DFT results

When the (100) face of lanthanum iridium platinum phosphide (La2Ir2Pt2P3) (#119) (6.1 Å film) is calculated with GGA-PBEsol, the work function is 4.10 eV. We ran DFT-LDA on the (110) surface of ScRh4 (I4/m) (12.9 Å film) and found that its work function is 5.12 eV.